- amorphous indium gallium zinc oxide with an atomic ratio of In:Ga:Zn = 2:1:1, O atom (bonded to 2 In and 2 Ga; 3.65 Å from the defect) at an O vacancy holding one H (charge -1; as H on metal; the missing O was bonded to 2 In and 1 Ga; nearest metals In at 1.9 Å, Ga at 2.1 Å, In at 2.3 Å, Zn at 2.7 Å and Zn at 3.2 Å): LAK on r²SCAN geometries (remark: such values missed their lab check; a learned potential made the glass; it may ionize in a larger cell; metals trap two of the electrons, and in HSE06 such forms are almost never as stable as charge +1) ¹⁷O C_Q -2.69 MHz
- InGaZnO4 quenched into the amorphous state at 270 K ps⁻¹, O atom (bonded to 1 In and 2 Ga at 1.87 to 2.13 Å), pristine structure from quench run 1: r²SCAN with semicore states (remark: such values missed their lab check; a learned potential made the glass) ¹⁷O C_Q 6.03 MHz
- amorphous Ga2O3, O atom (bonded to 3 Ga at 1.82 to 1.98 Å) (the higher in coupling of 2 such), defect-free, quenched sample 4: HSE06 on r²SCAN geometries (remark: such values missed their lab check; a learned potential made the glass) ¹⁷O C_Q 5.69 MHz
- amorphous indium gallium zinc oxide with an atomic ratio of In:Ga:Zn = 5:1:3, O atom (bonded to 4 In; 3.65 Å from the defect) at an O vacancy (charge +2; the missing O was bonded to 2 In and 2 Zn; nearest metals Zn at 2.3 Å, In at 2.6 Å, Zn at 2.8 Å, In at 2.8 Å and Ga at 3.1 Å): LAK on r²SCAN geometries (remark: such values missed their lab check; a learned potential made the glass; includes a lasting rearrangement of the glass) ¹⁷O C_Q -1.14 MHz
- amorphous gallium zinc oxide with an atomic Ga:Zn ratio of 1:2, O atom (bonded to 1 Ga and 2 Zn; 3.57 Å from the defect) at interstitial H (charge -1; as a hydroxyl; nearest metals Ga at 2.3 Å, Zn at 2.4 Å, Ga at 2.7 Å, Ga at 2.8 Å and Zn at 2.9 Å): HSE06 on r²SCAN geometries (remark: such values missed their lab check; a learned potential made the glass; metals trap two of the electrons, and in HSE06 such forms are almost never as stable as charge +1) ¹⁷O C_Q 4.58 MHz
- amorphous indium gallium zinc oxide with an atomic ratio of In:Ga:Zn = 3:1:2, O atom (bonded to 4 Zn; 3.54 Å from the defect) at an O vacancy (charge +2; the missing O was bonded to 2 In and 2 Zn; nearest metals Zn at 1.9 Å, In at 2.2 Å, In at 2.3 Å, Zn at 2.5 Å and In at 3.6 Å): r2SCAN meta-GGA (remark: such values missed their lab check; a learned potential made the glass) ¹⁷O C_Q -3.15 MHz, EFG asymmetry parameter η 0.77
- amorphous indium gallium zinc oxide with an atomic ratio of In:Ga:Zn = 3:1:1, O atom (bonded to 1 In, 1 Ga and 1 Zn; 2.82 Å from the defect) at an O vacancy holding one H (charge +1; as H on metal; the missing O was bonded to 1 In and 3 Zn; nearest metals In at 2.0 Å, Zn at 2.1 Å, Zn at 2.2 Å, Zn at 2.7 Å and Zn at 3.2 Å): HSE06 on r²SCAN geometries (remark: such values missed their lab check; a learned potential made the glass) ¹⁷O C_Q 4.38 MHz
- amorphous In-Ga oxide (In:Ga = 1:5), O atom (bonded to 2 In and 1 Ga; 2.65 Å from the defect) at an O vacancy (charge +2; the missing O was bonded to 3 Ga; nearest metals Ga at 2.0 Å, Ga at 2.2 Å, Ga at 2.3 Å, Ga at 3.2 Å and Ga at 3.9 Å): LAK on r²SCAN geometries (remark: such values missed their lab check; a learned potential made the glass) ¹⁷O C_Q 5.12 MHz
- amorphous In-Ga-Zn oxide (In:Ga:Zn = 4:2:3), O atom (bonded to 2 In, 1 Ga and 1 Zn at 1.94 to 2.20 Å), defect-free, quenched sample 3: r²SCAN with semicore states (remark: such values missed their lab check; a learned potential made the glass) ¹⁷O C_Q -3.29 MHz
- amorphous In-Zn oxide (In:Zn = 5:1), O atom (bonded to 4 In; 3.87 Å from the defect) at interstitial H (charge +1; as a hydroxyl; nearest metals In at 2.6 Å, In at 2.7 Å, In at 2.7 Å, In at 2.8 Å and In at 3.0 Å): r2SCAN meta-GGA (remark: such values missed their lab check; a learned potential made the glass) ¹⁷O C_Q 3.02 MHz, EFG asymmetry parameter η 0.57
- amorphous indium gallium zinc oxide with an atomic ratio of In:Ga:Zn = 2:1:2, O atom (bonded to 2 In, 1 Ga and 1 Zn; 2.62 Å from the defect) at interstitial H (charge -1; as H on metal; nearest metals Zn at 1.6 Å, Ga at 1.8 Å, In at 3.0 Å, Zn at 3.5 Å and In at 3.5 Å): r2SCAN meta-GGA (remark: such values missed their lab check; a learned potential made the glass; usually not the lowest form at this charge; includes a lasting rearrangement of the glass) ¹⁷O C_Q 2.31 MHz, EFG asymmetry parameter η 0.21